Simulation summary

Formula  Space group  Method  K_0 [GPa]  experiment
Sr2TaO3N  Immm  DFT (r2SCAN)  148  -
ordered PtGe0.5Si0.5  P21/m  DFT (r2SCAN)  169  -
Ge2MoN4  P63/mmc  DFT (r2SCAN)  101  -
PaCo3B2  P6/mmm  DFT (r2SCAN)  252  -
alpha-PdBi2  -  DFT (r2SCAN)  58  -
RbGdSi(CN2)4  I-4  r2SCAN+rVV10  27  -
ZnAl6As4Se4  F-43m  r2SCAN+rVV10  64  -
Cu6PtO8  P-1  r2SCAN+U  127  -
InNb3O8  P-1  r2SCAN+rVV10  53  -
V5N6  P63/mcm  DFT (r2SCAN)  280  -
Re3RuC2  Pmn21  DFT (r2SCAN)  404  -
Nd2Se2S  Pnma  r2SCAN+rVV10  74  -
BiSbO3  Pnma  r2SCAN+D4  31  -
Sm2O2(CO3)  Cmcm  DFT (r2SCAN)  137  -
Nd2Ni2S  R-3m  DFT (r2SCAN)  91  -
Pr2IrCu  P21/m  DFT (PBEsol)  69  -
LiZn5Ti12O30  Amm2  DFT (r2SCAN)  174  -
SrNi2P4  I4/mmm  DFT (r2SCAN)  112  -
Ta2In2C  P63/mmc  DFT (r2SCAN)  144  -
CaInN  P4/nmm  DFT (r2SCAN)  77  -
Al4C3  R-3c  DFT (r2SCAN)  139  Al4C3 (R-3m): bulk modulus 233 GPa
MgMo3  P4/nmm  DFT (r2SCAN)  129  -
Cu2ZrSe3  C2/m  DFT (r2SCAN)  52  -
CuMgWMoO8  P-1  DFT (r2SCAN)  131  -
PrO(NO3)  P-62c  DFT (r2SCAN)  83  -
BaZrN2  P4/nmm  DFT (r2SCAN)  108  -
Zr3In  Pmma  DFT (r2SCAN)  98  -
Th2CoSi3  P6/mmm  DFT (r2SCAN)  128  -
LaRuSi  P4/nmm  DFT (r2SCAN)  70  -
Pb11In6SnTe12I6  Cm  r2SCAN+rVV10  24  -
ZrZnGa22As24  Imm2  DFT (r2SCAN)  71  -
KYZrO4  P-421m  DFT (r2SCAN)  94  -